DFT results

Formula	Space group	System	Functional	Result
RuAl (CsCl-type) Σ9[1-10](221) STGB with Cl on Al sites	-	with 1.25 solute atoms per square nanometre	DFT (r2SCAN)	nearest-neighbor Cl-Ru distance (shortest) 2.42 angstrom; nearest-neighbor Cl-Al distance (shortest) 3.01 angstrom; q$_{Bader}$(Cl solute) -0.52 e; increase in normal expansion over the pure, solute-free grain boundary 0.06 angstrom
Ru (ruthenium metal)	P6$_{3}$/mmc	point defect Cl$_{\mathrm{i}}$, most favorable position, Cl 6-fold coordinated by Ru	DFT (r2SCAN)	shortest Cl-Ru interatomic distance 2.13 angstrom; d(Cl–nearest ideal Ru site) 1.83 angstrom